{"compound": "Ir4Cu2B3", "space_group": "Amm2", "method": "r2SCAN meta-GGA", "number of electrons in occupied 5d states per Ir atom": 7.9, "iridium 5d band centre (filled states only, Fermi level at zero) [eV]": -3.90, "number of electrons in occupied 3d states per Cu atom": 9.8, "copper 3d band centre (filled states only, Fermi level at zero) [eV]": -2.73, "number of electrons in occupied 2p states per B atom": 2.5, "boron 2p band centre (filled states only, Fermi level at zero) [eV]": -5.40}
{"compound": "LaMg2Cu9", "space_group": "P63/mmc", "method": "r2SCAN meta-GGA", "number of electrons in occupied 5d states per La atom": 2.8, "lanthanum 5d band centre (filled states only, Fermi level at zero) [eV]": -2.86, "number of electrons in occupied 4f states per La atom": 0.2, "lanthanum 4f band centre (filled states only, Fermi level at zero) [eV]": -2.36, "number of electrons in occupied 3d states per Cu atom": 9.8, "copper 3d band centre (filled states only, Fermi level at zero) [eV]": -3.16}
{"compound": "Ba2GdMoO6", "space_group": "C2/m", "method": "r2SCAN+U", "number of electrons in occupied 4d states per Mo atom": 3.4, "barycentre of the filled part of the Mo 4d band referenced to the valence band edge E_v [eV]": -4.81, "number of electrons in occupied 2p states per O atom": 5.0, "barycentre of the filled part of the O 2p band referenced to the valence band edge E_v [eV]": -3.35}
{"compound": "C5H6IN3O2", "space_group": "P2_12_12_1", "method": "r2SCAN+rVV10", "number of electrons in occupied 2p states per C atom": 2.5, "barycentre of the filled part of the C 2p band referenced to the valence band edge E_v [eV]": -5.80, "number of electrons in occupied 1s states per H atom": 0.5, "barycentre of the filled part of the H 1s band referenced to the valence band edge E_v [eV]": -7.12, "number of electrons in occupied 2p states per O atom": 4.4, "barycentre of the filled part of the O 2p band referenced to the valence band edge E_v [eV]": -4.08}
{"compound": "La2Rh4Ga3Al", "space_group": "P-4m2", "method": "r2SCAN meta-GGA", "number of electrons in occupied 4s states per Ga atom": 1.1, "gallium 4s band centre (filled states only, Fermi level at zero) [eV]": -6.89, "number of electrons in occupied 4p states per Ga atom": 2.0, "gallium 4p band centre (filled states only, Fermi level at zero) [eV]": -2.88, "number of electrons in occupied 3p states per Al atom": 1.8, "aluminum 3p band centre (filled states only, Fermi level at zero) [eV]": -3.23}
{"compound": "Sr2CuTaO6", "space_group": "C2/m", "method": "r2SCAN meta-GGA", "number of electrons in occupied 3d states per Cu atom": 9.0, "barycentre of the filled part of the Cu 3d band referenced to the valence band edge E_v [eV]": -2.93, "number of electrons in occupied 5d states per Ta atom": 2.4, "barycentre of the filled part of the Ta 5d band referenced to the valence band edge E_v [eV]": -3.66, "number of electrons in occupied 2p states per O atom": 5.1, "barycentre of the filled part of the O 2p band referenced to the valence band edge E_v [eV]": -2.27}
{"compound": "C44H24N4", "space_group": "P-1", "method": "r2SCAN+rVV10", "number of electrons in occupied 2p states per C atom": 2.7, "barycentre of the filled part of the C 2p band referenced to the valence band edge E_v [eV]": -5.29, "number of electrons in occupied 1s states per H atom": 0.7, "barycentre of the filled part of the H 1s band referenced to the valence band edge E_v [eV]": -6.23, "number of electrons in occupied 2p states per N atom": 3.5, "barycentre of the filled part of the N 2p band referenced to the valence band edge E_v [eV]": -4.14}
{"compound": "AgAuSn2", "space_group": "P21/m", "method": "r2SCAN meta-GGA", "number of electrons in occupied 4d states per Ag atom": 9.8, "silver 4d band centre (filled states only, Fermi level at zero) [eV]": -5.17, "number of electrons in occupied 5d states per Au atom": 9.6, "gold 5d band centre (filled states only, Fermi level at zero) [eV]": -5.19, "number of electrons in occupied 5s states per Sn atom": 1.7, "tin 5s band centre (filled states only, Fermi level at zero) [eV]": -7.00}
{"compound": "Ti8WGa2", "space_group": "C2/m", "method": "r2SCAN meta-GGA", "number of electrons in occupied 4p states per Ga atom": 2.7, "gallium 4p band centre (filled states only, Fermi level at zero) [eV]": -2.40}
{"compound": "C20H10Cl6O2", "space_group": "P-1", "method": "r2SCAN+rVV10", "number of electrons in occupied 3p states per Cl atom": 5.0, "barycentre of the filled part of the Cl 3p band referenced to the valence band edge E_v [eV]": -3.11}
{"compound": "RbBa3TaO6", "space_group": "R-3c", "method": "r2SCAN meta-GGA", "number of electrons in occupied 2p states per O atom": 5.2, "barycentre of the filled part of the O 2p band referenced to the valence band edge E_v [eV]": -1.29}
{"compound": "C12H15NO4S", "space_group": "P-1", "method": "r2SCAN+rVV10", "number of electrons in occupied 2p states per C atom": 2.8, "barycentre of the filled part of the C 2p band referenced to the valence band edge E_v [eV]": -4.51, "number of electrons in occupied 1s states per H atom": 0.7, "barycentre of the filled part of the H 1s band referenced to the valence band edge E_v [eV]": -5.29, "number of electrons in occupied 2p states per O atom": 4.6, "barycentre of the filled part of the O 2p band referenced to the valence band edge E_v [eV]": -3.74}
{"compound": "Ba2AuGa4Al3", "space_group": "P-4m2", "method": "r2SCAN meta-GGA", "number of electrons in occupied 4p states per Ga atom": 2.4, "gallium 4p band centre (filled states only, Fermi level at zero) [eV]": -2.76, "number of electrons in occupied 3p states per Al atom": 2.2, "aluminum 3p band centre (filled states only, Fermi level at zero) [eV]": -3.18}
{"compound": "NbV4Ga", "space_group": "Cmmm", "method": "r2SCAN meta-GGA", "number of electrons in occupied 4p states per Ga atom": 2.7, "gallium 4p band centre (filled states only, Fermi level at zero) [eV]": -3.00}
{"compound": "Yb2CoFeO6", "space_group": "C2/m", "method": "r2SCAN+U", "number of electrons in occupied 3d states per Fe atom": 5.7, "barycentre of the filled part of the Fe 3d band referenced to the valence band edge E_v [eV]": -5.77, "number of electrons in occupied 2p states per O atom": 5.0, "barycentre of the filled part of the O 2p band referenced to the valence band edge E_v [eV]": -3.00}
{"compound": "HfPtAu", "space_group": "P4/mmm", "method": "r2SCAN meta-GGA", "number of electrons in occupied 5d states per Hf atom": 3.0, "hafnium 5d band centre (filled states only, Fermi level at zero) [eV]": -3.27, "number of electrons in occupied 5d states per Pt atom": 9.0, "platinum 5d band centre (filled states only, Fermi level at zero) [eV]": -3.25, "number of electrons in occupied 5d states per Au atom": 9.5, "gold 5d band centre (filled states only, Fermi level at zero) [eV]": -5.48}
{"compound": "C8H7NS", "space_group": "P21", "method": "r2SCAN+rVV10", "number of electrons in occupied 3p states per S atom": 3.9, "barycentre of the filled part of the S 3p band referenced to the valence band edge E_v [eV]": -3.10}
{"compound": "ScGe", "space_group": "Pnma", "method": "r2SCAN meta-GGA", "number of electrons in occupied 3d states per Sc atom": 1.9, "scandium 3d band centre (filled states only, Fermi level at zero) [eV]": -1.84, "number of electrons in occupied 4s states per Ge atom": 1.4, "germanium 4s band centre (filled states only, Fermi level at zero) [eV]": -9.07, "number of electrons in occupied 4p states per Ge atom": 3.1, "germanium 4p band centre (filled states only, Fermi level at zero) [eV]": -3.14}
{"compound": "Ti4GaC2Se", "space_group": "P-6m2", "method": "r2SCAN meta-GGA", "number of electrons in occupied 2p states per C atom": 3.4, "carbon 2p band centre (filled states only, Fermi level at zero) [eV]": -3.50, "number of electrons in occupied 4p states per Se atom": 4.6, "selenium 4p band centre (filled states only, Fermi level at zero) [eV]": -4.77}
{"compound": "WPt12In3", "space_group": "P4/mmm", "method": "r2SCAN meta-GGA", "number of electrons in occupied 5d states per W atom": 4.7, "tungsten 5d band centre (filled states only, Fermi level at zero) [eV]": -4.21, "number of electrons in occupied 5d states per Pt atom": 9.0, "platinum 5d band centre (filled states only, Fermi level at zero) [eV]": -3.47, "number of electrons in occupied 5s states per In atom": 1.2, "indium 5s band centre (filled states only, Fermi level at zero) [eV]": -6.49}
{"compound": "CsPd2Cl8", "space_group": "P2/m", "method": "r2SCAN+rVV10", "number of electrons in occupied 5p states per Cs atom": 6.0, "cesium 5p band centre (filled states only, Fermi level at zero) [eV]": -6.30, "number of electrons in occupied 4d states per Pd atom": 8.4, "palladium 4d band centre (filled states only, Fermi level at zero) [eV]": -3.39, "number of electrons in occupied 3p states per Cl atom": 5.3, "chlorine 3p band centre (filled states only, Fermi level at zero) [eV]": -2.08}
{"compound": "MnIr3", "space_group": "I4/mmm", "method": "r2SCAN meta-GGA", "number of electrons in occupied 3d states per Mn atom": 5.6, "manganese 3d band centre (filled states only, Fermi level at zero) [eV]": -2.91, "number of electrons in occupied 5d states per Ir atom": 7.9, "iridium 5d band centre (filled states only, Fermi level at zero) [eV]": -3.57}
{"compound": "YMn2PN", "space_group": "Cmcm", "method": "r2SCAN meta-GGA", "number of electrons in occupied 4d states per Y atom": 1.8, "yttrium 4d band centre (filled states only, Fermi level at zero) [eV]": -3.32, "number of electrons in occupied 3d states per Mn atom": 5.7, "manganese 3d band centre (filled states only, Fermi level at zero) [eV]": -2.76, "number of electrons in occupied 3p states per P atom": 4.0, "phosphorus 3p band centre (filled states only, Fermi level at zero) [eV]": -4.57}
{"compound": "Rh3In2Se2", "space_group": "R-3m", "method": "r2SCAN meta-GGA", "number of electrons in occupied 4d states per Rh atom": 8.3, "rhodium 4d band centre (filled states only, Fermi level at zero) [eV]": -2.41, "number of electrons in occupied 5s states per In atom": 1.2, "indium 5s band centre (filled states only, Fermi level at zero) [eV]": -5.52, "number of electrons in occupied 5p states per In atom": 1.7, "indium 5p band centre (filled states only, Fermi level at zero) [eV]": -3.43}
{"compound": "Zr2CuZn6", "space_group": "P-3m1", "method": "r2SCAN meta-GGA", "number of electrons in occupied 4d states per Zr atom": 3.6, "zirconium 4d band centre (filled states only, Fermi level at zero) [eV]": -1.63, "number of electrons in occupied 3d states per Cu atom": 9.8, "copper 3d band centre (filled states only, Fermi level at zero) [eV]": -3.29, "number of electrons in occupied 3d states per Zn atom": 10, "zinc 3d band centre (filled states only, Fermi level at zero) [eV]": -7.46}
{"compound": "C10H15N5O2", "space_group": "P-1", "method": "r2SCAN+rVV10", "number of electrons in occupied 2p states per N atom": 3.1, "barycentre of the filled part of the N 2p band referenced to the valence band edge E_v [eV]": -4.98}
{"compound": "La3ScP5", "space_group": "P6_3/mcm", "method": "r2SCAN meta-GGA", "number of electrons in occupied 5d states per La atom": 2.1, "number of electrons in occupied 4f states per La atom": 0.2, "lanthanum 4f band centre (filled states only, Fermi level at zero) [eV]": -1.31, "number of electrons in occupied 3d states per Sc atom": 1.9, "number of electrons in occupied 3p states per P atom": 3.7, "phosphorus 3p band centre (filled states only, Fermi level at zero) [eV]": -1.98}
{"compound": "MgIr6Si4", "space_group": "P-6m2", "method": "r2SCAN meta-GGA", "number of electrons in occupied 5d states per Ir atom": 8.1, "iridium 5d band centre (filled states only, Fermi level at zero) [eV]": -3.47, "number of electrons in occupied 3p states per Si atom": 2.8, "silicon 3p band centre (filled states only, Fermi level at zero) [eV]": -5.03}
{"compound": "Hf3Fe2Ag", "space_group": "P4/mmm", "method": "r2SCAN meta-GGA", "number of electrons in occupied 5d states per Hf atom": 3.1, "hafnium 5d band centre (filled states only, Fermi level at zero) [eV]": -2.26, "number of electrons in occupied 3d states per Fe atom": 6.9, "iron 3d band centre (filled states only, Fermi level at zero) [eV]": -1.73, "number of electrons in occupied 4d states per Ag atom": 9.7, "silver 4d band centre (filled states only, Fermi level at zero) [eV]": -5.49}
{"compound": "SrIn", "space_group": "I4/mmm", "method": "r2SCAN meta-GGA", "number of electrons in occupied 5s states per In atom": 1.5, "indium 5s band centre (filled states only, Fermi level at zero) [eV]": -5.15, "number of electrons in occupied 5p states per In atom": 2.7, "indium 5p band centre (filled states only, Fermi level at zero) [eV]": -1.34}
{"compound": "MnPaTiO6", "space_group": "C2/c", "method": "r2SCAN+U", "number of electrons in occupied 3d states per Ti atom": 1.9, "barycentre of the filled part of the Ti 3d band referenced to the valence band edge E_v [eV]": -3.15, "number of electrons in occupied 2p states per O atom": 4.8, "barycentre of the filled part of the O 2p band referenced to the valence band edge E_v [eV]": -2.51}
{"compound": "NiF2", "space_group": "Pbcn", "method": "r2SCAN+U", "number of electrons in occupied 3d states per Ni atom": 8.1, "barycentre of the filled part of the Ni 3d band referenced to the valence band edge E_v [eV]": -1.68, "number of electrons in occupied 2p states per F atom": 5.7, "barycentre of the filled part of the F 2p band referenced to the valence band edge E_v [eV]": -3.29}